At the optB88-vdW//rev-vdW-DF2 level, the NH3* → NH2* + H* step on an Ru(10-15) slab with 1.2 chd per nm² already adsorbed (1.69 nm² cell, chd: 1,3-cyclohexadiene) (remark: the same calculation in rev-vdW-DF2 missed its lab check on clean surfaces' barriers; the clean surface's cell may differ in width) shows an E_TS(covered) − E_TS(clean), both relative to the gas phase of 0.38 eV.
According to optB88-vdW//rev-vdW-DF2, the reaction Mo((CH3)3CN)2Cl2* + B* → Mo((CH3)3CN)2Cl* + BCl* on Mo(110) precovered with 24.0 B per nm² (1.75 nm² cell) (remark: the same calculation in rev-vdW-DF2 missed its lab check on clean surfaces' barriers; the barrier may be far too high, as the path may not begin at the reactant's lowest pose; the search may have missed a lower arrangement of the layer; the clean surface was searched harder than the layer; the clean surface's cell may differ in width) has an E_TS(covered) − E_TS(clean), both relative to the gas phase of 2.88 eV.